HfZr2Pt4Ge4 (hafnium zirconium platinum germanide) in Immm, no. 71 by DFT-HSE06 => cell volume per atom 17.0 A^3/atom
CoNi2InSb (cobalt nickel indium antimonide) in P-6m2, no. 187, uniaxially strained by +0.75% along [1-100] by DFT-r2SCAN => unit-cell parameter a 4.158 Å, unit cell dimension c 5.150 Å, ρ 8.948 g/cm³, mean nearest-neighbour distance 2.469 Å, shortest In–neighbor distance in the first coordination shell 2.575 Å, d_max from In to its first coordination shell 2.741 Å